Simulation summary

formula, symmetry, system, functional, result
Sr2TiTaO6, P4/mmm, "Hf substituting for Ti, 1 in 4", DFT (r2SCAN), DOS within ~0.4 eV of EF 0.204 states/eV per atom
wurtzite silicon carbide, -, "(10-10) surface plane, slab thickness 5.4 Å, H-passivated", PBEsol+D3(BJ), E_vac − E_CBM 1.75 eV
rock-salt PbSe, Fm-3m, "(110) surface, 4.4 Å film", DFT-PBEsol, mean nearest-neighbour (NN) spacing 2.817 Å; separation of the film's two opposite outermost atomic planes 1.940 Å; closest atom–atom distance 2.817 Å
FeCoB, "Ima2, #46", "C substituting for B, 12.5% C-doped", DFT-PBEsol, DOS within ~0.4 eV of EF 0.833 states/eV per atom; spin polarization near the Fermi level -32.08 %; net μ_spin per cell 23.15 μB; maximum atom-resolved spin moment 1.907 μB